Compound  Space group  System  Theory  Remark  Average distance from each atom to its closest neighbor [angstrom]  Shortest bond length from Cr to its first coordination sphere [angstrom]  Maximum first-shell bond length around chromium [angstrom]
Co$_3$Cr  I4/mmm  biaxially strained by +1% in the (001) plane, cell otherwise fixed  GGA-PBEsol  doubtful  2.448  2.448  2.462